Simulation summary

CaSnTe₂ (P4/mmm) / PET-OMat-S (machine-learned potential) / minimum optical phonon frequency ω_min at the Γ point (imaginary modes negative) -29.26 cm⁻¹
Sr₂HgO₂Cl₂ (C2/m) / PBEsol / minimum optical phonon frequency ω_min at the Γ point (imaginary modes negative) 38.46 cm⁻¹ / mean electronic dielectric constant ε_∞ 3.616 / directionally averaged long-wavelength refractive index 1.901
Cd₃Zn₂Se₂Te₃ (Imm2), (010)-plane biaxial strain: +2% / PET-OMat-S (machine-learned potential) / minimum optical phonon frequency ω_min at the Γ point (imaginary modes negative) 31.40 cm⁻¹
K₂TlCl₃ (Immm), (100)-plane biaxial strain: +1% / HSE06 / minimum optical phonon frequency ω_min at the Γ point (imaginary modes negative) 41.13 cm⁻¹
Cs₂SrMg₂S₄ (C2/m) / r2SCAN / minimum optical phonon frequency ω_min at the Γ point (imaginary modes negative) 38.97 cm⁻¹ / mean electronic dielectric constant ε_∞ 3.627 / directionally averaged long-wavelength refractive index 1.905
K2NiBr5 (I4mm) / PBEsol / minimum optical phonon frequency ω_min at the Γ point (imaginary modes negative) 26.24 cm⁻¹
Ni₃In₂Bi (P6/mmm) / HISS / minimum optical phonon frequency ω_min at the Γ point (imaginary modes negative) 46.07 cm⁻¹
RbNa₂AuO₂ (Pnnm) / HSE06 / minimum optical phonon frequency ω_min at the Γ point (imaginary modes negative) 40.11 cm⁻¹
CuAgCoBr₄ (I4̄), uniaxial [110] strain of +3% / SOGGA / minimum optical phonon frequency ω_min at the Γ point (imaginary modes negative) 34.82 cm⁻¹
RuCuAl2 (Cm) / SevenNet-0 (machine-learned potential) (remark: doubtful: it relaxed to a cell whose proportions differ from the given one's by over 8%) / minimum optical phonon frequency ω_min at the Γ point (imaginary modes negative) 120.0 cm⁻¹
NbAu (P4/nmm) / MACE-MPA-0 (machine-learned potential) / minimum optical phonon frequency ω_min at the Γ point (imaginary modes negative) 54.29 cm⁻¹
Sb2S2Se (R-3m), at 4.5 GPa / LDA / minimum optical phonon frequency ω_min at the Γ point (imaginary modes negative) 71.96 cm⁻¹
RbScO₂ (P6₃/mmc), +2% uniaxial deformation along [11̄00], cell otherwise fixed / PET-OMAD-S (machine-learned potential) / minimum optical phonon frequency ω_min at the Γ point (imaginary modes negative) 65.20 cm⁻¹
BaMgAg₂V₂O₈ (P3̄), uniaxial [11̄00] strain of +0.75% / HSE06 / minimum optical phonon frequency ω_min at the Γ point (imaginary modes negative) 40.30 cm⁻¹
Mg₆InSn (P6̄m2) / PBEsol / minimum optical phonon frequency ω_min at the Γ point (imaginary modes negative) 77.04 cm⁻¹ / phonon resistivity ρ_ph perpendicular to c at room temperature 13.92 uOhm cm / ρ_c (phonon-limited, 300 K) 13.62 uOhm cm / e-ph coupling constant 0.461 / electron mean free path λ (300 K) 9.709 nm
MgPt₂Si (I4/mmm) / PET-OMat-S (machine-learned potential) / minimum optical phonon frequency ω_min at the Γ point (imaginary modes negative) -29.95 cm⁻¹
Ba₄As₂HBr (R3̄m) / PBEsol / minimum optical phonon frequency ω_min at the Γ point (imaginary modes negative) 36.33 cm⁻¹
GaAlNSb (Pmn2₁) / r2SCAN (remark: doubtful: it relaxed to a cell whose proportions differ from the given one's by over 8%) / minimum optical phonon frequency ω_min at the Γ point (imaginary modes negative) 31.52 cm⁻¹
Sc₂PN (P4/mmm), 1.5 GPa / HSE12 / minimum optical phonon frequency ω_min at the Γ point (imaginary modes negative) -205.5 cm⁻¹
SrZn₂F₆ (C2/m) / SevenNet-l3i5+D3(BJ) (machine-learned potential) / minimum optical phonon frequency ω_min at the Γ point (imaginary modes negative) 71.51 cm⁻¹
Sn3MnO (Pm-3m) / HSE06 / minimum optical phonon frequency ω_min at the Γ point (imaginary modes negative) -139.5 cm⁻¹
InScCu₂O₂Te₂ (P4mm), 10 GPa / r2SCAN / minimum optical phonon frequency ω_min at the Γ point (imaginary modes negative) 66.05 cm⁻¹
BCl₃ (P6₃/m), 2 GPa / PET-OMat-S+D3(BJ) (machine-learned potential) / minimum optical phonon frequency ω_min at the Γ point (imaginary modes negative) 29.67 cm⁻¹
WAl5 (R32), +2.4% uniaxial strain along [1-100] / r2SCAN / minimum optical phonon frequency ω_min at the Γ point (imaginary modes negative) 153.8 cm⁻¹
In₂Ga₂N₃As (Pmm2), (010)-plane biaxial strain: +1.2% / GFN1-xTB (tight binding) / minimum optical phonon frequency ω_min at the Γ point (imaginary modes negative) 17.52 cm⁻¹
Bi2Te3 (R-3c) / PBEsol / minimum optical phonon frequency ω_min at the Γ point (imaginary modes negative) 10.66 cm⁻¹
Sc2NiGa (P4/mmm) / MACE-MPA-0 (machine-learned potential) / minimum optical phonon frequency ω_min at the Γ point (imaginary modes negative) 92.88 cm⁻¹
PtRuCuAl₃ (Pmm2) / PBEsol / minimum optical phonon frequency ω_min at the Γ point (imaginary modes negative) 109.2 cm⁻¹ / e-ph coupling constant 0.312 / electron mean free path λ (300 K) 6.844 nm
ZrTi₂AgIn₂ (I4/mmm) / r2SCAN / minimum optical phonon frequency ω_min at the Γ point (imaginary modes negative) 72.67 cm⁻¹
KRbTl₂O₂ (Cm), (010)-plane biaxial strain: -0.8% / r2SCAN / minimum optical phonon frequency ω_min at the Γ point (imaginary modes negative) 52.04 cm⁻¹ / mean electronic dielectric constant ε_∞ 4.571 / directionally averaged long-wavelength refractive index 2.138
SrRhSi (P4/nmm) / HSE06 / minimum optical phonon frequency ω_min at the Γ point (imaginary modes negative) 92.20 cm⁻¹
Al2AsSb (P3m1), -1.2% biaxial strain in the (10-10) plane / PBEsol / minimum optical phonon frequency ω_min at the Γ point (imaginary modes negative) 47.23 cm⁻¹ / mean phonon thermal conductivity κ_ph at a temperature of 300 K 25.58 W/m-K / lattice thermal conductivity perpendicular to the c axis at room temperature 29.04 W/m-K / average κ_L at room temperature (isotopically pure) 25.89 W/m-K